m-zirconium oxide, Pt on the Zr site, charge +2, spin 1, about C1 symmetry, nucleus: Zr with 7 O at 2.05 to 2.28 Å, 3.72 Å from the atom with the most spin by PBEsol on HSE06 geometries (remark: hardly checked against measurements for such a metal; a lower, rearranged state exists; the isotropic part lacks core polarization) → axial hyperfine parameter b of ⁹¹Zr (defined by A∥ = a + 2b) -1.25 MHz